DFT results

- Co2Ni8Zn (C2/m), (100) surface, 6.1 Å film: r2SCAN meta-GGA work function 4.4 eV
- Co3Cu4 (R3): optB88-vdW density of states within about 0.4 eV of the Fermi level 0.898 states/eV per atom, spin polarisation near the Fermi level -62.34 %, largest spin moment on one atom 1.473 μB
- ordered Sn0.25Ge0.75 (R3m), Ge_Sn× (site 1 of 2), Ge-rich environment, 32 atoms per supercell: PET-OMat-S (machine-learned potential) formation energy 0.1 eV
- Sc2PdAg (Fm-3m): GGA-PBEsol density of states within about 0.4 eV of the Fermi level 0.827 states/eV per atom
- TaNbMoMn (F-43m), (110)-oriented surface, film thickness 11.0 Å: r2SCAN meta-GGA surface energy 2.5 J/m2
- ScCoSn4 (Fmmm), Fe_Co, on 1 of 4 sublattice sites: HSE06 hybrid DFT spin polarisation near the Fermi level 18.23 %, net spin moment of the cell 7.048 μB, largest spin moment on one atom 2.855 μB
- Ti3TaAl2N2 (P3m1), neutral N interstitial, 32-atom cell: HSE06 hybrid DFT density of states within about 0.4 eV of the Fermi level 0.324 states/eV per atom
- Cd4HgS2Te2Se (Cm): PET-OMAD-S (machine-learned potential) transverse speed of sound in a polycrystal 1.544 km/s, elastic Debye temperature 168.5 K
- Hf6NiSe2 (P31m), Ni_i×, 27-atom simulation cell, with respect to the elemental phases: GGA-PBEsol formation energy 1.2 eV
- Nb2In (I4/mmm), In_Nb×, Nb-rich environment, 27 atoms per supercell: r2SCAN meta-GGA formation energy 0.6 eV
- Ni3AgSn3 (Cm), (010)-oriented surface, film thickness 10.2 Å: PET-OMat-S (machine-learned potential) surface energy 0.9 J/m2
- Cd2Al7GeAs8S2 (Cm), two widely spaced dopants: GGA-PBEsol (remark: doubtful: the reference from which the result counts may be unsound) interaction energy of the pair (negative for attraction) -0.007 eV